Simulation summary

crystal, space group, case, functional, remark, result
Ta2C, P-3m1, point defect Cu(Ta), r²SCAN, -, magnetic moment on the Cu atom 0.0 Bohr magnetons; Ω_rel -2.7 Å^3; shortest Cu-C interatomic distance 2.32 angstrom; shortest Cu-Ta interatomic distance 2.91 angstrom
inward diffusion of O at the Al-terminated γ-TiAl(110) surface, -, "indices of the four-atom cell, the most weakly bound atom of an adsorbed layer of 4.4 O atoms/nm² (3 per cell), with the others left on the surface, from its most stable site on the surface to that up to 2.15 Å deep", RPBE on rescaled rev-vdW-DF2 geometries, not checked against measurements; the shallow and deep sites lie at nearly one depth, overall activation barrier E_a (not ZPE-corrected) 1.56 eV
CH3C(O)CHC(CH2)O adsorbed on the Ni/Si termination of NiSi(111), -, -, rev-vdW-DF2, -, net QTAIM charge on the adsorbate -2.69 e; adsorption-induced work function shift Δφ for a surface area of 1.16 nm² per adsorbate -0.53 eV; top harmonic vibrational frequency of the adsorbed species 3045 1/cm
transition state of the gas-phase abstraction Ir(EtCp)(chd) + CH3 → Ir(cyclo[C(CH2CH2)CHCHCHCH])(chd) + CH4, -, "doublet path; chd: 1,3-cyclohexadiene", ωB97X-D3(BJ), -, abs(ν_imag) 1855 1/cm; net charge of the first reactant fragment from Hirshfeld population analysis 0.03 e; integrated spin density on the atoms of reactant 1 0.51
gaseous WCl5(OMe2), -, name: pentachloro(dimethyl ether)tungsten, r²SCAN-D4//ωB97X-D3(BJ), not checked against measurements, vertical ionization potential 7.83 eV; IE_ad 7.73 eV; vertical electron affinity EA_v 2.64 eV; adiabatic EA 2.90 eV; vertical detachment energy of the anion 3.05 eV
the Σ3 (55-1)/(117)[1-10] asymmetric tilt grain boundary in fcc Ir, -, -, r²SCAN, -, radius of the largest sphere that contains no nucleus 2.07 angstrom
A15 CoV3, -, relaxed using the r2SCAN functional, LAK + Boltzmann transport with a constant mean free path, the same calculation in r2SCAN missed its lab check, "effective carrier density derived from the magnitude of the averaged Hall coefficient at 295 K 3.70 ×10²² cm⁻³; μ_Hall/ℓ (T = 295 K, MFP ℓ in nm) 1.13 cm²/Vs"
"Ge(111), with one H on each top Ge atom", -, "etch step (*Ge)3GeH + HCl(g) → (*Ge)2GeHCl + *GeH (HCl breaking the Ge-Ge back bond), 1.25 nm² cell", r²SCAN+rVV10, -, Ge-Cl distance at the transition state (a bond that the reaction forms) 3.01 Å; Ge-H distance at the transition state (a bond that the reaction forms) 1.75 Å; scissile Cl–H bond length in the transition structure 2.07 angstrom; scissile Ge–Ge bond length in the transition-state geometry 2.95 angstrom; lower limit of the transition-state imaginary vibrational frequency 359 1/cm